Calculations on Mo_Hf in monoclinic HfO₂ (charge -2, spin 1, about C1 symmetry, nucleus: Hf with 7 O at 1.99 to 2.28 Å, 3.93 Å from the atom with the most spin) with r2SCAN on HSE06 geometries (remark: hardly checked against measurements for such a metal; this charge is never the stable one; the isotropic part lacks core polarization) yield an isotropic hyperfine coupling constant of ¹⁷⁷Hf of 5.09 MHz and an axial part (A∥ − A_iso)/2 of the ¹⁷⁷Hf hyperfine tensor of 0.31 MHz.